DFT results

* L12 Al3Sc in Pm-3m, Fe on Al's site: RPBE (remark: not checked against measurements) maximum ∂E_form/∂ε over orientations, uniaxial tension along [100] with lateral relaxation 17 meV/%